Calculated properties

Compound, Symmetry, System, Functional, Result
SnCdCu₂SeTe₃, "Cm, no. 8", "Pb_Cu, 1/8 substitution", HSE06, calculated HOMO-LUMO energy gap ΔEHL 0.000 eV
Ga₃NiY₃Si₂, "P6̄2m, no. 189", "(101̄0) face, 11.8 Å thick film", r2SCAN, mean nearest-neighbor separation 2.646 Å; film thickness (nucleus to nucleus) 10.53 Å; separation of the closest pair of atoms 2.537 Å